Computed values

ScGa(BO3)2 (R-3) by r²SCAN (remark: without LO-TO splitting) => highest Γ-point phonon frequency 1243 cm⁻¹